[r2SCAN+U] inverse spinel Li2NiF4 (space group #91) (remark: the magnetic order is undecided): net magnetic moment = 0.29 μB/atom